Simulation summary

| crystal | space group | system | observed | method | remark | result |
|---|---|---|---|---|---|---|
| V8Ir | #139 | - | - | HSEsol | - | calculated band gap 0.00 eV |
| Sr2Ag2In | #15 | - | - | mBEEF | - | calculated band gap 0.00 eV |
| Ga6P2AsSb3 | #1 | neutral point defect Va(Ga) (site 6 of 6), relative to the pure elements, supercell of 24 atoms | - | DFT-r2SCAN | doubtful | formation energy 2.51 eV |
| InAs | P42/mnm | (001) surface, 10.8 Å film | InAs (F-43m): surface energy 0.43 J/m² (single crystal, (110) face, indentation) | PBEsol+D3(BJ) | doubtful: it includes the strain energy of another functional's geometry | surface energy 0.76 J/m² |
| AgAl3 | P4/nmm | (110) surface, 8.1 Å film | - | DFT-r2SCAN | - | mean distance to the nearest neighbour 2.811 Å; distance between the film's outermost nuclei 6.191 Å; shortest distance between two atoms 2.778 Å |
| FeCl3 | #1 | point defect S(Cl) (site 3 of 6), substituted fraction x = 1/24 | - | HSE06+D3(BJ) | - | calculated widest gap near the Fermi level 1.865 eV; calculated gap between filled and empty levels 1.865 eV; net spin moment of the cell 1 μB; largest spin moment on one atom 3.954 μB |
| Al2MnWO8 | #65 | - | - | DFT-HSE06 | - | calculated band gap 1.97 eV |
| Mg2Zn3S5 | #44 | neutral point defect S(i), relative to the pure elements, supercell of 30 atoms | - | DFT-PBEsol | - | formation energy 1.44 eV |